Crystal & Space group & Case & Functional & Remark & Result \\
\hline
the aqueous reaction SiF3(CH2NH2) + H2O → CH3(NH2) + SiF3(OH) & - & undissociated molecules at 1 mol/L in pure water, no explicit solvent & DLPNO-CCSD(T)/CBS//B3LYP-D4 plus ωB97M-V/SMD solvation & checked against only a few measurements & Gibbs free energy change for the reaction at 25 °C -108.5 kJ mol⁻¹ \\
amorphous indium gallium zinc oxide with an atomic ratio of In:Ga:Zn = 2:3:1 & - & O atom (bonded to 2 In and 1 Ga; 3.89 Å from the defect) at interstitial H (charge -1; as a hydroxyl; nearest metals Ga at 2.3 Å, Ga at 2.4 Å, In at 2.7 Å, In at 2.8 Å and In at 3.0 Å) & HSE06 on r²SCAN geometries & such values missed their lab check; a learned potential made the glass; metals trap two of the electrons, and in HSE06 such forms are almost never as stable as charge +1; includes a lasting rearrangement of the glass & electric quadrupole coupling constant C_Q of the O-17 nucleus 3.70 MHz \\
C_i near the a-HfO2/a-InGaZn4O7 interface & - & 4.3 Å into the amorphous HfO2 from interface 1, bonded to 3 O at charge +4, bonded to 1 Hf + 2 O at charge +2 & HSE06 & one site in one model & total spin moment in charge state +2 0.00 μB; closest-neighbor bond length of the C atom, to O, charge state +2 1.249 angstrom; IAO atomic charge of C for the defect in charge state +2 0.20 e \\
bare Pt(111) slab & - & surface Pt atom (bonded to 9 Pt, and to N of the adsorbate; 0.1 Å above the adsorbate-free surface's top heavy atom; one of 2 alike) beside reacted SiH(NMe2)3 (split into C6H18N3Si (on Pt) and H (on Pt)), adsorbed at a surface density of 0.94 × 10¹⁴ per cm² & r²SCAN on r²SCAN+rVV10 geometries & other products may be lower & Bader atomic charge q(Pt) in the electronic ground state 0.08 e; net Bader charge of the core-ionized platinum atom, core-hole charge included 0.11 e; max–min spread in initial-state Pt 4f7/2 chemical shifts among like atoms 0.07 eV \\
InGaZnO4 in the amorphous state & - & O atom (bonded to 2 In, 1 Ga and 1 Zn; 3.37 Å from the defect) at interstitial H (charge +1; as a hydroxyl; nearest metals Ga at 2.3 Å, In at 2.5 Å, Zn at 2.5 Å, In at 2.8 Å and In at 3.4 Å) & r2SCAN & such values missed their lab check; a learned potential made the glass; includes a lasting rearrangement of the glass; the sign means little, as η is near 1 & electric quadrupole coupling constant C_Q of the O-17 nucleus -2.37 MHz; EFG tensor asymmetry 0.94 \\
AlRu & Pm-3m & Si on Ru's site at the top of the slip by [001] on (110) & r2SCAN & not checked against measurements; this method probably overstates the magnetism; the straight path's top, though a path that relaxes sideways is lower & segregation energy at the site closest to the fault plane (negative = bound) 0.208 eV; E_seg at the most stable site near the fault, negative for binding -0.006 eV \\
bilayer of GaSe-type GaInTe2 (Te-Ga-In-Te from the bottom) on GaSe-type GaInTe2 (Te-In-Ga-Te from the bottom) in AbbA BccB stacking & - & site order: bottom to top, uppercase = anion & LDA & not checked against measurements & interlayer distance between facing atomic planes 3.188 angstrom; electrostatic potential of the top vacuum region relative to the bottom one -71.7 mV; ω_shear (rigid layers) 14.5 cm-1; layer-breathing mode (LBM) frequency for rigid layers 22.0 cm-1; difference in mean electrostatic potential at the atomic sites (upper layer minus lower) -74.9 mV \\
Ni3Si & Pm-3m & dissolved Zr, Δμi ≤ 0 and vacancy E_f ≥ 0 as the only bounds on the rich limits, no limits from other compounds & optB86b-vdW on r²SCAN geometries & the same calculation in r2SCAN missed its lab check & activation energy for Ni-vacancy-mediated diffusion at equilibrium under Ni-rich conditions, referenced to the most stable site 4.15 eV; equilibrium activation energy for diffusion by the Ni vacancy mechanism, relative to its most stable site (Si-rich limit) 1.52 eV \\
adsorbate-free Cu(110) surface & - & ordered monolayer of the carboxylic acid C13H26O2 (R-COOH → RCOO* + ½ H2, R = dodecyl), packing density 5.58 molecules/nm², 1 per supercell & BEEF-vdW on rev-vdW-DF2 geometries & this kind of calculation missed its lab check; such changes were mostly too negative; a thicker slab binds a little more weakly & ΔWF upon coating 0.10 eV \\
alpha-Al2O3 & R-3c & Al-site Ta, charge -1, spin 3/2, about C3 symmetry, nucleus: Al with 6 O at 1.79 to 2.01 Å, 3.24 Å from the atom with the most spin, mean of 3 alike & HSE06 & the isotropic part lacks core polarization & smallest-magnitude principal value of the ²⁷Al hyperfine tensor 3.88 MHz; aluminum-27 A-tensor principal value ranked second by magnitude 4.51 MHz; largest-magnitude principal value of the ²⁷Al hyperfine tensor 5.57 MHz \\
amorphous indium gallium zinc oxide with an atomic ratio of In:Ga:Zn = 1:2:1 & - & O atom (neighbours Ga at 1.85 Å (which has 4 O), Ga at 1.94 Å (5 O), In at 2.20 Å (6 O)), non-defective cell, melt-quench realization 6, spectrum broadened by 1 eV, photon energies calibrated using the experimental ZnO peak & r²SCAN with a full core hole & such values missed their lab check; a learned potential made the glass & E_onset (O K-edge, σ = 0.25 Mb) 532.03 eV; O K-edge XAS intensity-weighted average energy (IWAE, 528–548 eV) 538.82 eV; O K-edge NEXAFS peak position (1st of 3) 534.1 eV; energy position of oxygen K-edge XANES peak 2 of 3 538.5 eV; position of the 3rd of 3 oxygen K-edge X-ray absorption peaks 541.0 eV \\
polar orthorhombic (Pca21) Hf0.5Zr0.5O2 with Ba on 3.12% of the cation sites and compensating vacancies on 1.56% of the O sites & - & (001) film at +1% biaxial strain, one quasi-random Zr16Hf15BaO63 cell, lowest unconstrained path found for polarization reversal in 32 formula units & LDA & not checked against measurements; the path passes a structure below both polar states & activation barrier for ferroelectric switching 30.0 meV per formula unit \\
gas-phase dissociative ionization e⁻ + W(CO)5(PMe3) → W(CO)5⁺ + PMe3 + 2 e⁻ & - & - & B2GP-PLYP-D3(BJ)//ωB97X-D3(BJ) & not checked against measurements & minimum energy thermochemically required for the reaction at 0 K 10.95 eV \\
amorphous GeSe & - & reaction Ge-Ge + H2O → Ge-OH + H-Ge of one molecule with one Ge-Ge bond, at one 2.65 Å bond picked for a low transition state, with the attacked Ge bonded to 2 Se and 2 Ge, and the leaving Ge to 2 Se and 2 Ge at angles of 99°, 108° and 140° to the bond & r²SCAN+rVV10 & this method missed its lab check on reaction energies; a learned potential made the glass & ΔGr (T = 25 °C, pi = 1 bar for every gas) 1.01 eV; ΔGr (T = 400 °C, pi = 1 bar for every gas) 1.60 eV; ΔGr (T = 900 °C, pi = 1 bar for every gas) 2.32 eV \\
orthorhombic HfO2(100) on amorphous Al2O3 & - & model's only O atom bonded to three Al and one Hf in the amorphous Al2O3 in a stack & PBEsol on HSE06 geometries & atoms' shifts narrowly missed their lab check; one small model of the interface & O 1s ΔBE (initial state) vs. the a-Al2O3 interior average 0.42 eV \\
hexagonal BN & - & C–H defect pair (C_{B}–H_{i}), expt. lattice, charge state +1, total spin 1/2, point group ≈ C3v & HSE06 & this charge is never the stable one & combined contribution of all boron atoms to the net spin magnetisation 0.01 electrons; combined contribution of all carbon atoms to the net spin magnetisation 0.05 electrons; combined contribution of all hydrogen atoms to the net spin magnetisation 0.17 electrons; combined contribution of all nitrogen atoms to the net spin magnetisation 0.77 electrons \\
Si(100)-(2×1), with one I on each dimer atom & - & etch step (*Si)2(*SiI)SiI + NH3(g) → (*Si)2(*SiI)Si(NH2) + HI(g) (NH3 replacing I), 1.18 nm² cell & transition-state theory on HSE06-D3(BJ)//r²SCAN+rVV10 with a ωB97M-V cluster correction & r2SCAN+rVV10 missed its lab check on barriers; a higher saddle may lie on the way; includes the strain of a crowded layer & log10 reaction rate (s⁻¹ per free site, from gas, 1 Torr, 25 °C) -9.6; log10 reaction rate (s⁻¹ per free site, from gas, 1 Torr, 250 °C) -4.8; log10 reaction rate (s⁻¹ per free site, from gas, 1 Torr, 600 °C) -2.1; decadic logarithm of the barrier-crossing rate constant in s⁻¹ from the adsorbed state at 25 °C -3.2 \\
aqueous-phase Si–N bond scission in the SiCN cluster model Si(CH3)2(NH2)-NHSiH3 by HF in the presence of HCl & - & with 3 extra water molecules treated explicitly, 1 mol L⁻¹ preassembled etchant, via an associative pathway & r²SCAN-D4/SMD//B3LYP-D4 & this method missed its lab check & relative Gibbs energy of the pre-reactive complex (25 °C, separated reactants as zero) -41.7 kJ mol⁻¹; first transition-state Gibbs energy referenced to infinitely separated reactants (silicon–fluorine bond formation and 3 hydrogen transfers, 25 °C) -9.0 kJ mol⁻¹; Gibbs energy change from the separated reactants to the first intermediate (adduct) at 25 °C -37.4 kJ mol⁻¹; Gibbs free energy of the second intermediate (adduct) relative to the separated reactants at 25 °C -68.2 kJ mol⁻¹; free energy of the product complex with respect to the isolated reactants at 25 °C -96.9 kJ mol⁻¹ \\
amorphous HfO2 on amorphous SiO2 & - & Hf atom (bonded to 5 O at 1.95 to 2.16 Å and 1 H at 2.04 Å; bonded to the added H; 0.6 Å into the amorphous HfO2 from the interface) at an O vacancy with added H (charge -1; 1.5 Å into the amorphous HfO2 from the interface) in a stack & PBEsol ΔSCF on HSE06 geometries & atoms' shifts narrowly missed their lab check; one small model of the interface; the frozen core made Hf's shifts 21% too large in test molecules & hafnium 4f binding energy minus its average over the interior of the amorphous HfO2 lacking the defect -0.20 eV; initial-state contribution to the Hf 4f core-level shift relative to the mean line position inside defect-free amorphous HfO2 -0.30 eV; final-state relaxation component of the hafnium 4f photoemission shift from the average line inside the amorphous HfO2 before the defect is introduced 0.10 eV \\
reaction 3 MoO2Br2(g) + 7 SiCl4(g) + 11 H2(g) → Mo3Si(s) + 6 SiBrCl3(g) + 10 HCl(g) + 6 H2O(g) & - & - & optB88-vdW//rev-vdW-DF2 & this method missed its lab check, putting depositions too far uphill & reaction energy (electronic) 5.29 eV; Gibbs reaction energy at 200 °C, all gases at 1 bar each 4.80 eV; Gibbs reaction energy at 300 °C, all gases at 1 bar each 4.47 eV; Gibbs reaction energy at 400 °C, all gases at 1 bar each 4.15 eV \\
Si3N4/GaN stack with interfaces on the polar GaN faces & - & N atom (bonded to 3 Ga at 1.84 to 1.86 Å; 2.6 Å from the defect's centre; 0.9 Å into the GaN from the interface at the N face (000-1) of GaN) at interstitial H (charge -1; 1.0 Å into the amorphous Si3N4 from the interface at the N face (000-1) of GaN) in a stack & HSE06 & one small model of the interface & nitrogen partial atomic charge (IAO scheme, ground state) -0.93 e \\
C on O's site with added H near the interface of amorphous HfO2 on amorphous InGaZnO4 & - & 1.0 Å into the amorphous InGaZnO4 from interface 2 & TASK & one site in one model; a metastable level in HSE06; the glass itself may hold the carrier; the passivant doesn't stay bonded at the defect; includes a wider rearrangement of the stack; the same calculation in HSE06 missed its lab check & defect level (+4/+3) above EV of a-InGaZnO4 1.80 eV \\
freestanding Hf0.5Zr0.5O2 membrane with (001) faces and 6 cation layers, derived from the polar oIII polymorph (Pca2_1) & - & polar along c, alternating Hf/Zr cation planes, 26 Å² surface cell with 1 HCl added per face, faces named after the polarization direction as cut & r²SCAN on r²SCAN+rVV10 geometries & not checked against measurements; the film left that phase as it relaxed, and what it became depends on the search; sensitive to the arrangement of H & difference in vacuum energy level, positively poled face minus negatively poled face 0.41 eV \\
antipolar Pbca phase of ZrO2 with Zn substituted on 3.12% of the cation sites and 1.56% of the O sites vacant for charge compensation & - & in-plane lattice fixed to the polar phase's (111) plane at -2% biaxial strain, most stable orientation of this phase, one Zr31ZnO63 special quasirandom structure & HSE06 on r²SCAN+rVV10 geometries & not checked against measurements & ΔE relative to the polar Pca2_1 film -11.5 meV per formula unit \\